DFT results

gaseous Ti(C9H18N2O)2 (C9H18N2O has SMILES CC1(C)C[N-]CCOCC[N-]C1), from the crystal with space group P21/c, 4 formula units per primitive cell, hypothetical packing copied from the Zr analogue by rev-vdW-DF2 → molecular dipole moment 2.24 D, average Ti–N bond length 1.959 Å, average Ti–O bond length 2.514 Å
the gas-phase dissociative electron attachment e⁻ + HCO → CH⁻ + O by CCSD(T)//ωB97X-D3(BJ) (remark: not checked against measurements) → thermodynamic threshold (T = 0 K) 6.97 eV